First-principles data

Au2Pd9Sb [P4/mmm, No. 123] by r2SCAN meta-GGA → Bader partial charge averaged over Pd sites -0.04 e, Bader partial charge averaged over Au sites -0.17 e, Bader partial charge averaged over Sb sites 0.73 e
BiSb2Se4 [Cmcm, No. 63] by r²SCAN+rVV10 → Bader partial charge averaged over Bi sites 0.95 e, Bader partial charge averaged over Sb sites 0.93 e, Bader partial charge averaged over Se sites -0.70 e
In3Fe2La12 [I4/mmm, No. 139] by r2SCAN meta-GGA → Bader partial charge averaged over La sites 0.68 e, Bader partial charge averaged over Fe sites -1.35 e, Bader partial charge averaged over In sites -1.81 e
Zr6CN2 [P-31m, No. 162] by r2SCAN meta-GGA → Bader partial charge averaged over Zr sites 1.02 e, Bader partial charge averaged over C sites -2.23 e, Bader partial charge averaged over N sites -1.94 e